Computed values

DFT (r2SCAN) run on a-In-Ga-O (cation ratio In:Ga = 3:1), Ga atom (bonded to 4 O; 3.19 Å from the defect) at interstitial H (charge -1; as a hydroxyl; nearest metals In at 2.5 Å, In at 2.5 Å, In at 2.8 Å, In at 3.0 Å and In at 3.1 Å) (remark: such values missed their lab check; a learned potential made the glass; it may ionize in a larger cell; metals trap two of the electrons, and in HSE06 such forms are almost never as stable as charge +1; includes a lasting rearrangement of the glass; the sign means little, as η is near 1) finished: C_Q(⁷¹Ga) = 17.9 MHz, electric field gradient asymmetry parameter = 0.95
RPBE//r2SCAN+rVV10 run on OH-terminated α-cristobalite SiO₂(101), 4.9 single SiOH/nm², reaction O-Hf(OMe)3* + H2S → O-Hf(OMe)2(SH)* + MeOH (co-reactant's ligand exchange; following O-H* + Hf(OMe)4 → O-Hf(OMe)3* + MeOH; the grafted Hf is bonded to one O and one OH of the surface), 1.63 nm² cell (remark: r2SCAN+rVV10 missed its lab check on barriers) finished: activation energy from the adsorbed state = 0.17 eV, saddle-point energy relative to the separated reactants = 0.33 eV, Ea,rev (from adsorbed products) = 0.36 eV, Ea,overall incl. desorption (largest energy increase from any state to a later one) = 0.33 eV
DFT (r2SCAN) run on HfZrO₄ (HZO) (No. 7), C–vacancy defect pair (C_O–V_O), polar orthorhombic phase, Hf and Zr in alternate (001) planes, charge 0, on the O site with 2 Zr at 2.03 to 2.16 Å and 1 Hf at 2.13 Å and the O site with 2 Zr at 2.04 to 2.16 Å and 1 Hf at 2.13 Å finished: Bader charge on a single Hf atom at 3.0 Å from the defect centre = 2.53 e, Bader charge on a single O atom at 3.0 Å from the defect centre = -1.36 e, Bader charge on a single O atom at 3.1 Å from the defect centre = -1.33 e, Bader charge on a single O atom at 3.2 Å from the defect centre = -1.34 e, Bader charge on a single O atom at 3.3 Å from the defect centre = -1.34 e, Bader charge on a single Zr atom at 3.3 Å from the defect centre = 2.62 e
ωB97M-V//ωB97X-D3(BJ) run on gas-phase dissociative attachment (e + Ir(SiH₃)(CO)₃ → SiH₃⁻ + Ir(CO)₃) (remark: not checked against measurements) finished: Eth (thermochemical, 0 K) = 1.79 eV
HSE06 on r2SCAN+rVV10 geometries run on polar orthorhombic (Pca21) HfO₂ with Ca on 3.12% of the cation sites and compensating vacancies on 1.56% of the O sites, (001) film at -2% biaxial strain, one quasi-random Hf31CaO63 cell, uniform polarization reversal with the polar and spacer layers swapping roles finished: calculated Eg (at the transition state) = 5.58 eV
r2SCAN+rVV10 on r2SCAN geometries run on Si(100)-(2×1), with one F on each dimer atom, one impact of a neutral 5 eV Cl atom, incident along the normal, on a line that passes 1.31 Å from Si 2.5 Å below the top and 0.63 Å from Si 3.9 Å below the top, slab at 0 K, at the moment of the greatest force on the projectile (remark: not checked against measurements; one trajectory, not a mean) finished: E_pot relative to the resting slab plus the isolated projectile = 2.14 eV
DFT (r2SCAN) run on amorphous InGaZnO_x (In/Ga/Zn molar ratio 1/3/6), Zn atom (neighbours O at 1.89 and 1.90 Å; H at 1.73 Å; nearest metal Zn at 2.83 Å; 1.73 Å from the defect) with the most spin in its sphere at an O vacancy holding one H (charge 0; as H on metal; the missing O was bonded to 1 Ga and 3 Zn; nearest metals Zn at 1.8 Å, Ga at 1.9 Å, Zn at 2.2 Å, Zn at 2.7 Å and Zn at 3.5 Å) (remark: not checked against measurements; a learned potential made the glass; it may ionize in a larger cell; the isotropic part lacks core polarization; this form is never the stable one in HSE06) finished: isotropic ⁶⁷Zn hyperfine coupling constant = 263 MHz, ⁶⁷Zn hyperfine coupling Axx (smallest-magnitude principal value) = 251 MHz, principal ⁶⁷Zn hyperfine coupling constant of intermediate magnitude = 254 MHz, ⁶⁷Zn HFC tensor principal value of greatest magnitude = 284 MHz
RPBE ΔSCF on r2SCAN+rVV10 geometries run on pristine RuAl(110), surface Ru atom (bonded to H, 6 Al and 4 Ru; 0.1 Å above the adsorbate-free surface's top heavy atom) beside reacted AlHMe2 (split into C2H6Al (on Ru) and H (on Ru)), coverage 1.00 per nm² (remark: its lab check passed, but had no case like this; its calibration, in a metal, may not carry over; other products may be lower) finished: Ru 3d5/2 core-level binding energy relative to EF (calibrated against one experimental peak) = 278.64 eV